Relaxed structures from a DFT study of Mn at the (21-31) twin boundary in hcp Ru

They can include metastable forms and reference structures, such as a clean host or a free molecule. Learned potentials proposed many of the starting structures, and made any amorphous part.

A periodic cell (MnRu167, net moment 1.9 μB), relaxed in r2SCAN with the first 24 atoms held:
168
Lattice="8.6692 6.1701 0 -6.474 6.1701 0 0 0 24.8674" pbc="T T T"
Ru -2.416 6.273 0.571
Ru 2.632 6.273 0.571
Ru 7.68 6.273 0.571
Ru -1.919 2.56 0.914
Ru 3.129 2.56 0.914
Ru 1.702 8.73 0.914
Ru -0.534 4.715 1.592
Ru 4.514 4.715 1.592
Ru 3.087 10.885 1.592
Ru 0.551 2.303 1.689
Ru -0.875 8.473 1.689
Ru 4.173 8.473 1.689
Ru -2.361 2.955 23.524
Ru 2.687 2.955 23.524
Ru -3.431 5.287 23.465
Ru 1.617 5.287 23.465
Ru 6.665 5.287 23.465
Ru 1.261 9.125 23.524
Ru 0.234 3.251 24.295
Ru -1.192 9.421 24.295
Ru 3.856 9.421 24.295
Ru -5.105 6.892 24.648
Ru -0.057 6.892 24.648
Ru 4.99 6.892 24.648
Ru -3.016 4.41 2.404
Ru 2.032 4.411 2.403
Ru 0.606 10.581 2.404
Ru -4.115 6.793 2.514
Ru 0.933 6.792 2.514
Ru 5.981 6.792 2.514
Ru -0.16 0.36 3.262
Ru -1.585 6.53 3.261
Ru 3.463 6.53 3.263
Ru -1.243 2.755 3.48
Ru 3.804 2.755 3.48
Ru 2.378 8.925 3.48
Ru 1.278 2.462 4.165
Ru -0.15 8.632 4.164
Ru 4.898 8.63 4.164
Ru -4.861 4.865 4.261
Ru 0.188 4.865 4.26
Ru 5.234 4.865 4.26
Ru -2.338 4.576 4.998
Ru 2.712 4.574 4.999
Ru 1.284 10.746 4.996
Ru -3.403 6.972 5.141
Ru 1.641 6.974 5.143
Ru 6.692 6.971 5.14
Ru 0.547 0.511 5.863
Ru -0.879 6.679 5.861
Ru 4.166 6.676 5.865
Ru -0.53 2.93 6.026
Ru -1.958 9.101 6.03
Ru 3.092 9.102 6.024
Ru 2.001 2.622 6.742
Ru 0.574 8.79 6.736
Ru 5.622 8.789 6.737
Ru -4.131 5.04 6.884
Ru 0.918 5.035 6.887
Ru 5.967 5.037 6.885
Ru -1.605 4.753 7.633
Ru 3.436 4.756 7.632
Ru 2.021 10.929 7.638
Ru -2.65 7.143 7.769
Ru 2.386 7.148 7.765
Ru 7.433 7.147 7.762
Ru -5.199 6.848 8.483
Ru 4.902 6.849 8.482
Ru -0.15 6.856 8.48
Ru 0.185 3.109 8.611
Ru -1.227 9.26 8.597
Ru 3.817 9.271 8.601
Mn 2.758 2.807 9.244
Ru -2.306 2.805 9.284
Ru 1.323 8.972 9.285
Ru -3.441 5.189 9.539
Ru 1.604 5.184 9.542
Ru 6.655 5.182 9.533
Ru -0.915 4.889 10.264
Ru 4.129 4.903 10.276
Ru 2.698 11.067 10.27
Ru -0.535 1.113 10.363
Ru -1.949 7.28 10.355
Ru 3.086 7.29 10.365
Ru -4.463 7.08 11.023
Ru 0.585 7.054 11.032
Ru 5.623 7.053 11.029
Ru 0.961 3.208 11.087
Ru -0.487 9.39 11.088
Ru 4.564 9.394 11.091
Ru 3.387 2.931 11.829
Ru -1.652 2.921 11.857
Ru 1.963 9.095 11.862
Ru -2.797 5.453 12.216
Ru 2.253 5.452 12.213
Ru 7.3 5.456 12.214
Ru -5.48 6.066 12.996
Ru -0.439 6.073 13.001
Ru 4.613 6.065 13.008
Ru 0.483 3.628 13.345
Ru -0.922 9.779 13.345
Ru 4.119 9.783 13.349
Ru -0.887 1.459 14.021
Ru -2.316 7.627 14.024
Ru 2.734 7.629 14.027
Ru -1.982 3.869 14.12
Ru 3.072 3.865 14.107
Ru 1.648 10.043 14.12
Ru 1.592 1.763 14.83
Ru 0.167 7.933 14.835
Ru 5.214 7.931 14.837
Ru -3.785 5.553 14.945
Ru 1.265 5.552 14.943
Ru 6.314 5.552 14.947
Ru -1.267 5.815 15.693
Ru 3.781 5.81 15.692
Ru 2.356 11.985 15.692
Ru -0.18 3.418 15.906
Ru -1.608 9.587 15.907
Ru 3.441 9.588 15.912
Ru -2.7 3.714 16.595
Ru 2.346 3.714 16.59
Ru 0.92 9.883 16.593
Ru -3.037 7.478 16.691
Ru 2.011 7.478 16.691
Ru 7.059 7.478 16.692
Ru 0.914 1.599 17.426
Ru -0.513 7.769 17.427
Ru 4.535 7.767 17.427
Ru -4.496 5.373 17.573
Ru 0.552 5.372 17.571
Ru 5.6 5.372 17.571
Ru -1.97 5.662 18.29
Ru 3.077 5.662 18.29
Ru 1.651 11.832 18.291
Ru -0.892 3.243 18.457
Ru 4.155 3.243 18.455
Ru 2.729 9.413 18.456
Ru -3.424 3.554 19.168
Ru 1.624 3.554 19.166
Ru 0.198 9.724 19.168
Ru -3.766 7.306 19.316
Ru 1.281 7.306 19.316
Ru 6.329 7.306 19.316
Ru 0.182 1.42 20.067
Ru -1.245 7.591 20.067
Ru 3.803 7.59 20.067
Ru -5.238 5.198 20.194
Ru -0.19 5.198 20.194
Ru 4.857 5.198 20.194
Ru -2.706 5.492 20.912
Ru 2.342 5.493 20.912
Ru 7.39 5.493 20.912
Ru -1.618 3.075 21.032
Ru 3.43 3.076 21.032
Ru 2.003 9.245 21.032
Ru 0.881 3.372 21.717
Ru -0.546 9.542 21.717
Ru 4.502 9.542 21.717
Ru -4.458 7.162 21.968
Ru 0.59 7.162 21.968
Ru 5.638 7.162 21.968
Ru -0.5 1.277 22.697
Ru -1.926 7.447 22.697
Ru 3.121 7.447 22.697
Ru -0.888 5.06 22.796
Ru 4.159 5.06 22.796
Ru 2.733 11.231 22.796

A periodic cell (MnRu167, net moment 2.5 μB), relaxed in r2SCAN with the first 24 atoms held:
168
Lattice="8.6692 6.1701 0 -6.474 6.1701 0 0 0 24.8674" pbc="T T T"
Ru -2.416 6.273 0.571
Ru 2.632 6.273 0.571
Ru 7.68 6.273 0.571
Ru -1.919 2.56 0.914
Ru 3.129 2.56 0.914
Ru 1.702 8.73 0.914
Ru -0.534 4.715 1.592
Ru 4.514 4.715 1.592
Ru 3.087 10.885 1.592
Ru 0.551 2.303 1.689
Ru -0.875 8.473 1.689
Ru 4.173 8.473 1.689
Ru -2.361 2.955 23.524
Ru 2.687 2.955 23.524
Ru -3.431 5.287 23.465
Ru 1.617 5.287 23.465
Ru 6.665 5.287 23.465
Ru 1.261 9.125 23.524
Ru 0.234 3.251 24.295
Ru -1.192 9.421 24.295
Ru 3.856 9.421 24.295
Ru -5.105 6.892 24.648
Ru -0.057 6.892 24.648
Ru 4.99 6.892 24.648
Ru -3.016 4.411 2.402
Ru 2.031 4.411 2.402
Ru 0.605 10.581 2.403
Ru -4.116 6.792 2.513
Ru 0.932 6.792 2.512
Ru 5.98 6.792 2.513
Ru -0.16 0.36 3.262
Ru -1.586 6.531 3.261
Ru 3.462 6.53 3.262
Ru -1.244 2.756 3.478
Ru 3.804 2.756 3.478
Ru 2.378 8.926 3.478
Ru 1.276 2.462 4.161
Ru -0.15 8.633 4.161
Ru 4.898 8.633 4.161
Ru -4.862 4.867 4.258
Ru 0.185 4.867 4.258
Ru 5.233 4.867 4.26
Ru -2.339 4.576 4.993
Ru 2.709 4.577 4.994
Ru 1.282 10.747 4.995
Ru -3.405 6.973 5.138
Ru 1.643 6.974 5.139
Ru 6.691 6.973 5.138
Ru 0.543 0.512 5.857
Ru -0.883 6.682 5.857
Ru 4.165 6.683 5.859
Ru -0.532 2.933 6.022
Ru -1.958 9.103 6.022
Ru 3.089 9.103 6.022
Ru 1.998 2.621 6.735
Ru 0.571 8.793 6.734
Ru 5.619 8.792 6.734
Ru -4.135 5.041 6.882
Ru 0.914 5.04 6.88
Ru 5.962 5.04 6.882
Ru -1.609 4.756 7.631
Ru 3.44 4.757 7.63
Ru 2.012 10.925 7.634
Ru -2.665 7.15 7.762
Ru 7.432 7.149 7.76
Ru 2.384 7.151 7.76
Ru -5.196 6.854 8.477
Ru -0.15 6.852 8.479
Ru 4.902 6.855 8.478
Ru 0.188 3.1 8.594
Ru -1.238 9.273 8.6
Ru 3.812 9.273 8.597
Ru -2.311 2.804 9.281
Ru 2.735 2.808 9.284
Ru 1.316 8.976 9.289
Ru -3.443 5.188 9.532
Ru 1.61 5.184 9.521
Ru 6.653 5.186 9.537
Ru -0.922 4.916 10.248
Ru 4.119 4.904 10.267
Ru 2.693 11.07 10.266
Ru -0.539 1.119 10.358
Ru -1.964 7.29 10.365
Ru 3.092 7.29 10.361
Ru -4.482 7.069 11.029
Ru 0.585 7.056 10.999
Ru 5.628 7.065 11.033
Ru 0.928 3.244 11.082
Ru -0.5 9.39 11.089
Ru 4.555 9.396 11.088
Ru -1.651 2.938 11.862
Ru 3.377 2.925 11.866
Ru 1.951 9.087 11.869
Ru -2.828 5.442 12.207
Ru 2.25 5.467 12.19
Ru 7.297 5.454 12.213
Mn -0.491 5.988 13.015
Ru -5.488 6.069 13.002
Ru 4.613 6.068 13.008
Ru 0.564 3.528 13.378
Ru -0.92 9.774 13.354
Ru 4.122 9.774 13.351
Ru -0.9 1.449 14.033
Ru -2.328 7.637 14.028
Ru 2.716 7.62 14.024
Ru -1.959 3.866 14.114
Ru 3.085 3.883 14.118
Ru 1.654 10.041 14.123
Ru 5.209 7.929 14.841
Ru 1.591 1.741 14.851
Ru -3.771 5.544 14.94
Ru 1.28 5.53 14.945
Ru 0.166 7.942 14.86
Ru 6.309 5.547 14.952
Ru -1.262 5.81 15.702
Ru 3.785 5.82 15.699
Ru 2.359 11.98 15.699
Ru -0.183 3.42 15.921
Ru -1.614 9.594 15.919
Ru 3.443 9.586 15.917
Ru -2.701 3.71 16.595
Ru 2.347 3.711 16.597
Ru 0.917 9.869 16.593
Ru -3.041 7.48 16.696
Ru 2.017 7.475 16.703
Ru 7.058 7.476 16.696
Ru 0.912 1.597 17.437
Ru -0.506 7.764 17.43
Ru 4.537 7.768 17.434
Ru -4.493 5.371 17.574
Ru 0.555 5.37 17.578
Ru 5.603 5.371 17.576
Ru -1.969 5.663 18.289
Ru 3.078 5.661 18.296
Ru 1.651 11.83 18.294
Ru -0.892 3.241 18.46
Ru 4.157 3.241 18.461
Ru 2.729 9.411 18.459
Ru -3.424 3.553 19.171
Ru 1.625 3.552 19.171
Ru 0.199 9.722 19.173
Ru -3.765 7.305 19.318
Ru 1.282 7.305 19.321
Ru 6.331 7.304 19.321
Ru 0.182 1.419 20.072
Ru -1.244 7.589 20.07
Ru 3.804 7.589 20.07
Ru -5.238 5.198 20.196
Ru -0.19 5.196 20.196
Ru 4.859 5.196 20.199
Ru -2.705 5.492 20.915
Ru 2.343 5.491 20.915
Ru 7.391 5.491 20.914
Ru -1.618 3.076 21.035
Ru 3.43 3.075 21.035
Ru 2.004 9.245 21.035
Ru 0.88 3.37 21.72
Ru -0.545 9.54 21.719
Ru 4.503 9.542 21.718
Ru -4.458 7.162 21.971
Ru 0.59 7.161 21.971
Ru 5.638 7.161 21.97
Ru -0.5 1.277 22.698
Ru -1.927 7.447 22.698
Ru 3.122 7.447 22.7
Ru -0.888 5.06 22.797
Ru 4.159 5.06 22.798
Ru 2.733 11.23 22.797

A slab (MnRu167, net moment 10 μB), relaxed in r2SCAN with the first 24 atoms held:
168
Lattice="8.6692 6.1701 0 -6.474 6.1701 0 0 0 36.56" pbc="T T F"
Ru -3.426 5.297 16.71
Ru 1.621 5.297 16.71
Ru 6.669 5.297 16.71
Ru -2.357 2.965 16.772
Ru 2.691 2.965 16.772
Ru 1.265 9.135 16.772
Ru 0.242 3.263 17.549
Ru -1.184 9.433 17.549
Ru 3.864 9.433 17.549
Ru -5.107 6.9 17.895
Ru -0.059 6.9 17.895
Ru 4.989 6.9 17.895
Ru -2.416 6.271 18.692
Ru 2.632 6.271 18.692
Ru 7.679 6.271 18.692
Ru -1.924 2.556 19.03
Ru 3.123 2.556 19.03
Ru 1.697 8.726 19.03
Ru -0.541 4.71 19.712
Ru 4.506 4.71 19.712
Ru 3.08 10.88 19.712
Ru 0.541 2.297 19.809
Ru -0.885 8.467 19.809
Ru 4.162 8.467 19.809
Ru -5.607 5.982 6.497
Ru -0.56 5.981 6.497
Ru 4.488 5.981 6.497
Ru 0.576 3.576 6.623
Ru -0.851 9.746 6.623
Ru 4.197 9.746 6.623
Ru -1.929 3.941 7.256
Ru 3.119 3.941 7.256
Ru 1.692 10.111 7.256
Ru -0.891 1.531 7.42
Ru -2.317 7.701 7.42
Ru 2.73 7.701 7.42
Ru 1.646 1.752 8.11
Ru 0.22 7.923 8.11
Ru 5.267 7.923 8.11
Ru -3.785 5.565 8.198
Ru 1.263 5.565 8.198
Ru 6.31 5.565 8.198
Ru -1.263 5.819 8.944
Ru 3.785 5.819 8.944
Ru 2.359 11.989 8.944
Ru -0.165 3.411 9.081
Ru -1.591 9.581 9.081
Ru 3.457 9.581 9.081
Ru -2.7 3.725 9.815
Ru 2.347 3.725 9.815
Ru 0.921 9.895 9.815
Ru -3.04 7.487 9.978
Ru 2.008 7.487 9.978
Ru 7.055 7.486 9.978
Ru 0.909 1.616 10.702
Ru -0.517 7.786 10.702
Ru 4.53 7.786 10.702
Ru -4.491 5.386 10.828
Ru 0.556 5.386 10.828
Ru 5.604 5.386 10.828
Ru -1.967 5.671 11.559
Ru 3.081 5.671 11.559
Ru 1.655 11.841 11.559
Ru -0.89 3.261 11.707
Ru 4.158 3.261 11.707
Ru 2.732 9.431 11.707
Ru -3.419 3.568 12.402
Ru 1.629 3.568 12.402
Ru 0.202 9.738 12.402
Ru -3.765 7.316 12.572
Ru 1.283 7.316 12.572
Ru 6.331 7.316 12.572
Ru 0.184 1.429 13.315
Ru -1.242 7.599 13.315
Ru 3.806 7.599 13.315
Ru -5.232 5.205 13.444
Ru -0.184 5.205 13.444
Ru 4.863 5.205 13.444
Ru -2.7 5.505 14.168
Ru 2.347 5.504 14.168
Ru 7.395 5.504 14.168
Ru -1.617 3.084 14.281
Ru 3.431 3.084 14.281
Ru 2.004 9.254 14.281
Ru 0.882 3.382 14.972
Ru -0.545 9.553 14.972
Ru 4.503 9.552 14.972
Ru -4.456 7.173 15.224
Ru 0.592 7.173 15.223
Ru 5.639 7.173 15.223
Ru -0.496 1.285 15.956
Ru -0.884 5.07 16.049
Ru 4.163 5.07 16.049
Ru -1.922 7.455 15.956
Ru 3.125 7.455 15.956
Ru 2.737 11.24 16.049
Ru -3.023 4.407 20.519
Ru 2.024 4.406 20.522
Ru 0.597 10.577 20.518
Ru -4.125 6.786 20.628
Ru 0.923 6.786 20.632
Ru 5.971 6.786 20.627
Ru -0.169 0.355 21.377
Ru -1.595 6.525 21.379
Ru 3.453 6.525 21.377
Ru -1.253 2.75 21.594
Ru 3.794 2.748 21.594
Ru 2.368 8.918 21.593
Ru 1.266 2.455 22.279
Ru -0.159 8.624 22.278
Ru 4.888 8.623 22.276
Ru -4.869 4.86 22.372
Ru 0.179 4.861 22.375
Ru 5.226 4.862 22.369
Ru -2.345 4.567 23.113
Ru 2.701 4.567 23.112
Ru 1.276 10.736 23.109
Ru -3.41 6.969 23.259
Ru 1.637 6.968 23.26
Ru 6.685 6.969 23.261
Ru 0.54 0.504 23.98
Ru -0.885 6.673 23.982
Ru 4.159 6.674 23.982
Ru 3.083 9.097 24.149
Ru -0.54 2.927 24.151
Ru -1.964 9.095 24.151
Ru 1.989 2.624 24.86
Ru 0.566 8.791 24.859
Ru 5.61 8.794 24.861
Ru -4.139 5.028 24.991
Ru 0.916 5.034 25.011
Ru 5.96 5.031 24.99
Ru -1.615 4.743 25.734
Ru 3.439 4.74 25.735
Ru 2.012 10.909 25.73
Ru -2.685 7.147 25.861
Ru 2.369 7.141 25.879
Ru 7.411 7.143 25.858
Ru -5.205 6.844 26.582
Ru 4.893 6.846 26.575
Ru -0.167 6.852 26.588
Ru 3.797 9.249 26.75
Ru -1.249 9.25 26.746
Ru 0.181 3.087 26.752
Ru -2.337 2.774 27.477
Ru 2.712 2.78 27.472
Ru 1.277 8.952 27.479
Ru -3.427 5.173 27.617
Ru 1.608 5.175 27.596
Ru 6.669 5.189 27.609
Ru 4.152 4.915 28.346
Ru -0.517 1.116 28.449
Ru -0.892 4.921 28.363
Ru -1.959 7.278 28.437
Ru 2.711 11.094 28.356
Ru 3.107 7.3 28.453
Ru -4.479 7.037 29.139
Ru 0.537 7.091 29.133
Ru 5.611 7.057 29.136
Ru 0.933 3.23 29.297
Ru -0.5 9.5 29.311
Ru 4.577 9.467 29.3
Ru -1.605 2.923 29.947
Ru 3.469 2.909 29.927
Ru 2.007 9.118 29.932
Ru -2.716 5.345 30.066
Ru 7.363 5.361 30.067
Mn 2.277 5.372 30.169

A slab (MnRu167, net moment 11.9 μB), relaxed in r2SCAN with the first 24 atoms held:
168
Lattice="8.6692 6.1701 0 -6.474 6.1701 0 0 0 36.56" pbc="T T F"
Ru -3.426 5.297 16.71
Ru 1.621 5.297 16.71
Ru 6.669 5.297 16.71
Ru -2.357 2.965 16.772
Ru 2.691 2.965 16.772
Ru 1.265 9.135 16.772
Ru 0.242 3.263 17.549
Ru -1.184 9.433 17.549
Ru 3.864 9.433 17.549
Ru -5.107 6.9 17.895
Ru -0.059 6.9 17.895
Ru 4.989 6.9 17.895
Ru -2.416 6.271 18.692
Ru 2.632 6.271 18.692
Ru 7.679 6.271 18.692
Ru -1.924 2.556 19.03
Ru 3.123 2.556 19.03
Ru 1.697 8.726 19.03
Ru -0.541 4.71 19.712
Ru 4.506 4.71 19.712
Ru 3.08 10.88 19.712
Ru 0.541 2.297 19.809
Ru -0.885 8.467 19.809
Ru 4.162 8.467 19.809
Mn 0.638 3.545 6.491
Ru -5.616 5.984 6.504
Ru -0.679 5.959 6.496
Ru 4.502 5.986 6.496
Ru -0.818 9.741 6.624
Ru 4.193 9.749 6.628
Ru -1.915 3.99 7.236
Ru 3.175 3.926 7.287
Ru 1.69 10.112 7.254
Ru -0.922 1.509 7.424
Ru -2.317 7.705 7.429
Ru 2.738 7.701 7.409
Ru 1.66 1.769 8.092
Ru 0.229 7.916 8.11
Ru 5.254 7.923 8.115
Ru -3.784 5.567 8.2
Ru 1.244 5.554 8.206
Ru 6.314 5.57 8.205
Ru 3.781 5.817 8.94
Ru 2.354 11.986 8.949
Ru -1.259 5.821 8.969
Ru -0.171 3.429 9.106
Ru -1.578 9.582 9.095
Ru 3.453 9.578 9.081
Ru -2.709 3.721 9.814
Ru 2.339 3.732 9.807
Ru 0.922 9.892 9.819
Ru -3.04 7.491 9.991
Ru 2.006 7.481 9.97
Ru 7.052 7.484 9.974
Ru 0.91 1.615 10.692
Ru -0.52 7.785 10.701
Ru 4.529 7.786 10.707
Ru -4.49 5.389 10.826
Ru 0.56 5.383 10.827
Ru 5.602 5.385 10.835
Ru -1.967 5.671 11.562
Ru 3.079 5.671 11.559
Ru 1.656 11.842 11.559
Ru -0.887 3.258 11.686
Ru 4.158 3.263 11.706
Ru 2.729 9.429 11.707
Ru -3.417 3.568 12.399
Ru 1.631 3.566 12.404
Ru 0.202 9.738 12.404
Ru -3.767 7.314 12.571
Ru 1.284 7.319 12.573
Ru 6.33 7.316 12.573
Ru 0.184 1.433 13.313
Ru -1.243 7.6 13.315
Ru 3.805 7.598 13.315
Ru -5.232 5.205 13.445
Ru -0.185 5.205 13.446
Ru 4.863 5.206 13.445
Ru -2.7 5.504 14.168
Ru 2.347 5.504 14.167
Ru 7.396 5.503 14.169
Ru -1.617 3.085 14.278
Ru 3.431 3.085 14.283
Ru 2.005 9.253 14.281
Ru 0.882 3.382 14.97
Ru -0.544 9.553 14.972
Ru 4.504 9.552 14.97
Ru -4.457 7.173 15.225
Ru 0.591 7.173 15.222
Ru 5.64 7.174 15.22
Ru -0.497 1.286 15.953
Ru -0.885 5.069 16.048
Ru 4.163 5.07 16.049
Ru -1.923 7.455 15.956
Ru 3.125 7.455 15.957
Ru 2.737 11.24 16.049
Ru -3.024 4.407 20.518
Ru 2.024 4.407 20.519
Ru 0.597 10.577 20.518
Ru -4.125 6.786 20.627
Ru 0.923 6.786 20.627
Ru 5.971 6.786 20.627
Ru -0.169 0.355 21.377
Ru -1.596 6.526 21.377
Ru 3.452 6.525 21.377
Ru -1.253 2.749 21.593
Ru 3.794 2.749 21.593
Ru 2.368 8.919 21.593
Ru 1.266 2.454 22.278
Ru -0.16 8.624 22.278
Ru 4.888 8.624 22.278
Ru -4.869 4.862 22.37
Ru 0.179 4.862 22.37
Ru 5.226 4.862 22.37
Ru -2.346 4.566 23.112
Ru 2.702 4.566 23.112
Ru 1.276 10.736 23.112
Ru -3.411 6.968 23.261
Ru 1.637 6.968 23.261
Ru 6.685 6.968 23.261
Ru 0.539 0.504 23.982
Ru -0.888 6.674 23.982
Ru 4.16 6.674 23.982
Ru -0.538 2.925 24.153
Ru -1.965 9.095 24.153
Ru 3.083 9.095 24.152
Ru 1.99 2.623 24.86
Ru 0.563 8.793 24.86
Ru 5.611 8.793 24.86
Ru -4.138 5.031 24.992
Ru 0.91 5.031 24.992
Ru 5.958 5.031 24.992
Ru -1.613 4.742 25.731
Ru 3.435 4.742 25.731
Ru 2.008 10.912 25.731
Ru -2.683 7.146 25.862
Ru 2.365 7.146 25.862
Ru 7.413 7.146 25.862
Ru -5.206 6.845 26.582
Ru -0.158 6.845 26.582
Ru 4.89 6.845 26.582
Ru 0.179 3.086 26.747
Ru -1.247 9.256 26.747
Ru 3.801 9.256 26.747
Ru -2.333 2.772 27.479
Ru 2.715 2.772 27.479
Ru 1.289 8.942 27.48
Ru -3.43 5.179 27.616
Ru 1.618 5.179 27.616
Ru 6.666 5.179 27.616
Ru -0.52 1.114 28.45
Ru -0.904 4.925 28.359
Ru 4.144 4.925 28.359
Ru -1.946 7.284 28.45
Ru 3.101 7.284 28.45
Ru 2.718 11.095 28.359
Ru -4.483 7.059 29.142
Ru 0.565 7.058 29.142
Ru 5.612 7.058 29.142
Ru 0.951 3.299 29.303
Ru -0.476 9.469 29.303
Ru 4.572 9.469 29.303
Ru -1.595 2.935 29.938
Ru 3.453 2.935 29.938
Ru 2.027 9.105 29.938
Ru -2.725 5.342 30.064
Ru 2.322 5.342 30.064
Ru 7.37 5.342 30.064

A slab (MnRu168, net moment 10.4 μB), relaxed in r2SCAN with the first 24 atoms held:
169
Lattice="8.6692 6.1701 0 -6.474 6.1701 0 0 0 36.56" pbc="T T F"
Ru -3.426 5.297 16.71
Ru 1.621 5.297 16.71
Ru 6.669 5.297 16.71
Ru -2.357 2.965 16.772
Ru 2.691 2.965 16.772
Ru 1.265 9.135 16.772
Ru 0.242 3.263 17.549
Ru -1.184 9.433 17.549
Ru 3.864 9.433 17.549
Ru -5.107 6.9 17.895
Ru -0.059 6.9 17.895
Ru 4.989 6.9 17.895
Ru -2.416 6.271 18.692
Ru 2.632 6.271 18.692
Ru 7.679 6.271 18.692
Ru -1.924 2.556 19.03
Ru 3.123 2.556 19.03
Ru 1.697 8.726 19.03
Ru -0.541 4.71 19.712
Ru 4.506 4.71 19.712
Ru 3.08 10.88 19.712
Ru 0.541 2.297 19.809
Ru -0.885 8.467 19.809
Ru 4.162 8.467 19.809
Ru -5.607 5.982 6.496
Ru -0.56 5.982 6.496
Ru 4.488 5.982 6.496
Ru 0.576 3.576 6.623
Ru -0.851 9.746 6.623
Ru 4.197 9.746 6.623
Ru -1.929 3.941 7.256
Ru 3.118 3.941 7.256
Ru 1.692 10.111 7.256
Ru -0.891 1.531 7.42
Ru -2.317 7.701 7.42
Ru 2.73 7.701 7.42
Ru 1.646 1.753 8.11
Ru 0.22 7.923 8.11
Ru 5.267 7.923 8.11
Ru -3.785 5.565 8.198
Ru 1.263 5.565 8.198
Ru 6.31 5.565 8.198
Ru -1.263 5.819 8.944
Ru 3.785 5.819 8.944
Ru 2.359 11.989 8.943
Ru -0.165 3.411 9.081
Ru -1.591 9.581 9.081
Ru 3.457 9.581 9.081
Ru -2.7 3.725 9.815
Ru 2.347 3.725 9.815
Ru 0.921 9.895 9.815
Ru -3.04 7.487 9.978
Ru 2.008 7.486 9.978
Ru 7.055 7.486 9.978
Ru 0.909 1.616 10.702
Ru -0.517 7.786 10.702
Ru 4.53 7.786 10.702
Ru -4.491 5.386 10.828
Ru 0.556 5.386 10.828
Ru 5.604 5.386 10.828
Ru -1.967 5.671 11.558
Ru 3.081 5.671 11.559
Ru 1.655 11.841 11.559
Ru -0.89 3.261 11.707
Ru 4.158 3.261 11.707
Ru 2.732 9.431 11.707
Ru -3.419 3.568 12.402
Ru 1.629 3.568 12.402
Ru 0.202 9.738 12.402
Ru -3.765 7.316 12.571
Ru 1.283 7.316 12.571
Ru 6.331 7.316 12.571
Ru 0.184 1.429 13.315
Ru -1.242 7.599 13.315
Ru 3.806 7.599 13.315
Ru -5.232 5.205 13.444
Ru -0.184 5.205 13.444
Ru 4.863 5.205 13.444
Ru -2.7 5.505 14.168
Ru 2.347 5.504 14.168
Ru 7.395 5.505 14.168
Ru -1.617 3.084 14.281
Ru 3.43 3.084 14.281
Ru 2.004 9.254 14.281
Ru 0.881 3.382 14.972
Ru -0.545 9.553 14.972
Ru 4.503 9.552 14.972
Ru -4.456 7.173 15.224
Ru 0.591 7.173 15.223
Ru 5.639 7.173 15.223
Ru -0.496 1.285 15.956
Ru -0.884 5.069 16.049
Ru 4.163 5.07 16.049
Ru -1.922 7.455 15.956
Ru 3.125 7.455 15.956
Ru 2.737 11.24 16.049
Ru -3.024 4.407 20.518
Ru 2.024 4.407 20.519
Ru 0.597 10.577 20.519
Ru -4.124 6.785 20.629
Ru 0.923 6.786 20.628
Ru 5.971 6.786 20.628
Ru -0.169 0.355 21.379
Ru -1.595 6.525 21.379
Ru 3.453 6.526 21.378
Ru -1.252 2.749 21.594
Ru 3.794 2.749 21.593
Ru 2.369 8.919 21.593
Ru 1.267 2.454 22.278
Ru -0.16 8.624 22.277
Ru 4.887 8.624 22.279
Ru -4.868 4.862 22.371
Ru 0.178 4.862 22.371
Ru 5.226 4.862 22.37
Ru -2.346 4.567 23.11
Ru 2.701 4.566 23.111
Ru 1.276 10.737 23.111
Ru -3.411 6.97 23.262
Ru 1.637 6.968 23.26
Ru 6.684 6.967 23.261
Ru 0.538 0.504 23.981
Ru -0.886 6.674 23.983
Ru 4.159 6.673 23.981
Ru -0.539 2.924 24.149
Ru -1.963 9.096 24.151
Ru 3.085 9.094 24.152
Ru 1.99 2.624 24.862
Ru 0.564 8.793 24.858
Ru 5.613 8.792 24.86
Ru -4.14 5.031 24.994
Ru 0.911 5.031 24.997
Ru 5.957 5.031 24.992
Ru -1.614 4.738 25.725
Ru 3.432 4.74 25.734
Ru 2.009 10.911 25.735
Ru -2.679 7.146 25.87
Ru 2.362 7.145 25.864
Ru 7.414 7.148 25.867
Ru -0.155 6.847 26.587
Ru 4.89 6.841 26.582
Ru -5.206 6.851 26.584
Ru 0.182 3.09 26.749
Ru -1.246 9.252 26.747
Ru 3.804 9.256 26.743
Ru -2.334 2.775 27.478
Ru 2.721 2.775 27.477
Ru 1.298 8.951 27.461
Ru -3.441 5.177 27.601
Ru 1.621 5.182 27.639
Ru 6.669 5.175 27.615
Ru -0.928 4.925 28.325
Ru 4.167 4.913 28.336
Ru 2.723 11.099 28.36
Ru -0.526 1.122 28.456
Ru -1.95 7.292 28.461
Ru 3.096 7.277 28.45
Ru 5.605 7.04 29.141
Ru -4.493 7.063 29.136
Ru 0.568 7.051 29.17
Ru 0.932 3.284 29.328
Ru -0.467 9.458 29.295
Ru 4.57 9.452 29.303
Ru 2.037 9.11 29.939
Ru -1.607 2.929 29.966
Ru 3.426 2.942 29.952
Ru -2.777 5.337 30.082
Ru 7.37 5.343 30.071
Ru 2.367 5.369 30.096
Mn -0.244 5.148 30.839
